| Compound | Symmetry | Case | Functional | Result |
|---|---|---|---|---|
| monoclinic CsVAs2O7 | C2 | under biaxial strain of +3% in the (010) plane | r²SCAN | d_max from V to its first coordination shell 2.145 Å; relative change in the (010) interplanar spacing -2.073 % |
| orthorhombic Zr2TiV6Mn3 | Immm | uniaxial strain ε = -1% along [001] | r²SCAN | d_max from V to its first coordination shell 3.189 Å; mean strain normal to the load axis 0.324 % |